Compound	Space group	System	Functional	Remark	Result
CdF4N4Zn	No. 12	-	HSE06+D3(BJ)	doubtful: the result may have an error that comes from the set-up or the analysis	highest Gamma-point phonon wavenumber of the calculated cell 2478 1/cm
Rb4SSe	No. 123	+0.5% biaxial strain in the (001) plane	DFT-PBEsol	-	static relative permittivity 6.3
Sb3Al2N5	I-4m2	-	PET-OMat-S (machine-learned potential)	without LO-TO splitting	highest optical phonon frequency at Γ 668 1/cm
Al2C4Mo3V3	No. 164	-	DFT-PBEsol	-	E_form -0.34 eV/atom